Computed values

| formula | symmetry | method | result |
|---|---|---|---|
| Pd2ZrO6 | P-31m | DFT-r2SCAN | VB1–VB2 splitting 0.02 eV |
| YPtSb | F-43m | DFT-r2SCAN | electron band mass 0.08 m₀ |